Calculated properties

Calculations on monoclinic ZrSnS4 [No. 4] with r2SCAN (remark: doubtful) yield a harmonic average of the effective mass of holes over crystal directions of 1.090 m₀.
With PBEsol+D3(BJ), we obtain for a two-dimensional crystal of trigonal InGaSSe [No. 156] (thickness of 2 layers) a harmonic average of the effective mass of holes over crystal directions of 3.314 m₀.
With LDA, we obtain for MgSnAt4 [C2/m] a harmonic average of the effective mass of holes over crystal directions of 0.449 m₀.
Calculations on triclinic Lu3Sb3TeO12 [No. 1] with SOGGA11 yield a harmonic average of the effective mass of holes over crystal directions of 2.703 m₀.
Calculations on orthorhombic Mg2Cd3Se2Te3 [No. 44] with PBEsol yield a harmonic average of the effective mass of holes over crystal directions of 0.272 m₀, a Hill-averaged shear modulus G_H of 13.52 GPa, a Young's modulus E in the Hill approximation of 36.70 GPa, a Poisson's ratio from the Hill-averaged bulk and shear moduli of 0.357 and a polycrystalline P-wave velocity of 3.511 km/s.
With r2SCAN, we obtain for monoclinic Ga4AlBAs4Sb2 [No. 8] a harmonic average of the effective mass of holes over crystal directions of 0.132 m₀, a Hill-averaged shear modulus G_H of 48.16 GPa, a Young's modulus E in the Hill approximation of 118.1 GPa, an alloy formation enthalpy from the Imm2 parent compounds Ga2BAs2Sb and Ga2AlAs2Sb of 19.30 meV atom⁻¹, a Poisson's ratio from the Hill-averaged bulk and shear moduli of 0.226 and a calculated Vickers hardness (empirical relation) of 7.273 GPa.
With r²SCAN+D3(BJ), we obtain for TaVSe5 [Pmn21] a harmonic average of the effective mass of holes over crystal directions of 0.747 m₀ and an alloy formation enthalpy from the Pmmn parent compounds V2Se5 and Ta2Se5 of 6.545 meV atom⁻¹.
With rVV10, we obtain for trigonal Pb4Cd2Se5Te [No. 164] (remark: doubtful: the gap is so narrow that the bands may be inverted) a harmonic average of the effective mass of holes over crystal directions of 0.199 m₀.
Calculations on tetragonal Cu2ZnI4 [No. 121] with PBEsol yield a harmonic average of the effective mass of holes over crystal directions of 0.531 m₀, a Hill-averaged shear modulus G_H of 12.87 GPa, a Young's modulus E in the Hill approximation of 32.77 GPa, a c11 of 34.40 GPa and a c12 of 18.42 GPa.
With r2SCAN, we obtain for monoclinic Cs2SrSnGeSe4 [No. 8] (remark: doubtful) a harmonic average of the effective mass of holes over crystal directions of 0.544 m₀.
Calculations on triclinic KNa2YBr5Cl [No. 1] with r2SCAN (remark: doubtful) yield a harmonic average of the effective mass of holes over crystal directions of 6.287 m₀.
With r2SCAN, we obtain for a two-dimensional crystal of orthorhombic WSSe [No. 62] (thickness of 2 layers) a harmonic average of the effective mass of holes over crystal directions of 1.072 m₀.